r²SCAN gives Ti diffusion along the Σ7 (321)[-111] symmetric tilt grain boundary in fcc Rh (remark: this method missed its lab check) a relative stability of substitutional Ti (energy above the lowest-energy Ti state there) of 0.00 eV, an energy of substitutional Ti paired with an Rh-site vacancy, relative to the lowest-energy Ti state there of 0.99 eV and an E(Ti interstitial or interstitialcy) − E(most stable Ti state there) of 1.58 eV.